Calculated properties

Formula & Space group & Case & lab value & Theory & Remark & Formation energy [eV atom⁻¹] \\
\hline
cubic perovskite calcium titanium trioxide & - & - & CaTiO3 (α): formation enthalpy = -1658.5 kJ/mol (298 K) & RPA@r²SCAN & - & -3.3 \\
1T-platinum(IV) selenide & - & - & - & BLYP & doubtful: it includes the strain energy of another functional's geometry & -0.2 \\
Gd$_2$Pt$_5$Si$_2$ & P4/mmm, tetragonal & - & - & HSE & - & -1.2 \\
TiRh & P4/mmm, tetragonal & - & TiRh (phase not stated): formation enthalpy = -143 kJ/mol (calorimetry at 1400 K, high-temperature mixing calorimetry) & GGA-PBEsol & - & -0.7 \\
Pb4HgSeTe4 & I4mm & - & - & PET-OMAD-S (machine-learned potential) & - & -0.3 \\
HfAg & P4/nmm, tetragonal & - & - & SevenNet-l3i5 (machine-learned potential) & - & -0.1 \\
Zn2MnWO6 & No. 14 & - & - & GGA-PBEsol & - & -1.7 \\
HfCr2TiN2 & Pm & - & - & GGA-PBEsol & - & -0.9 \\
BaSrPb & P4/nmm, tetragonal & - & - & r²SCAN & - & -0.7 \\
zircon-type lutetium vanadate & I4$_1$/amd, tetragonal & - & - & HSE & - & -3.1 \\
WSn$_2$S$_4$Se$_2$ & P1, triclinic & P1-ordered & - & HSE & doubtful: it includes the strain energy of another functional's geometry & -0.4 \\
Sn$_2$SeS$_3$ & Pmc2$_1$, orthorhombic & - & - & HSE & doubtful: it includes the strain energy of another functional's geometry & -0.1 \\
Ti$_2$Pt$_3$Ni$_3$ & Pmmm, orthorhombic & - & - & LAK & doubtful: it includes the strain energy of another functional's geometry & -0.7 \\
TiMoMgC & P6$_3$mc, hexagonal & - & - & HSE & - & -0.3 \\
Ga$_4$Al$_3$N$_4$As$_3$ & Imm2, orthorhombic & - & - & r²SCAN & - & -0.6 \\
KScSSe & R3m & - & - & SevenNet-l3i5 (machine-learned potential) & - & -1.7 \\
C$_6$H$_{12}$N$_4$O$_8$Ge & P-1, triclinic & - & - & MS1 & doubtful: it includes the strain energy of another functional's geometry & -0.3 \\
Ba$_2$Ag$_2$ZrSe$_4$S & Cm, monoclinic & - & - & HSE & - & -1.5 \\
PdCrS$_4$ & P2/m, monoclinic & - & - & HSE & doubtful: it includes the strain energy of another functional's geometry & -0.4 \\
In$_6$AlSb$_7$ & R3m, rhombohedral & - & - & BEEF-vdW & - & -0.1 \\
NbWMo$_2$Te$_8$ & Pmm2, orthorhombic & - & - & rev-vdW-DF2 & - & -0.2 \\
SrYMg$_4$Pd$_2$ & Amm2, orthorhombic & - & - & mBEEF & doubtful: it includes the strain energy of another functional's geometry & -0.5 \\
In$_3$Ga$_3$Al$_4$P$_6$Sb$_4$ & Cm, monoclinic & - & - & GGA-PBEsol & - & -0.2 \\
Co$_3$CuInSb & P3m1, trigonal & - & - & N12 & - & -0.1 \\
In$_3$N$_2$Sb & P31m, trigonal & - & - & GGA-PBEsol & - & 0.2 \\
SrHfSe$_3$ (strontium hafnium selenide) & Cmcm, orthorhombic & - & - & r²SCAN & - & -1.8 \\
ScNaV$_2$O$_7$ & C2, monoclinic & - & - & HSE & - & -2.8 \\
C$_4$Cl$_6$ & C2/m, monoclinic & - & - & HSE06+D3(BJ) & doubtful: it includes the strain energy of another functional's geometry & 0.1 \\
P2S2Se & Immm & - & - & LDA & - & -0.1 \\
BaPbAu2As2 & P-3m1 & - & - & r²SCAN & - & -0.6 \\
NbC (niobium(IV) carbide) & F-43m, cubic & - & NbC (fcc metal sublattice, Fm-3m): formation enthalpy = -140 kJ/mol (298 K) & HSE & - & -0.1 \\
In$_6$As$_5$Sb & P3m1, trigonal & - & - & r²SCAN & - & -0.3 \\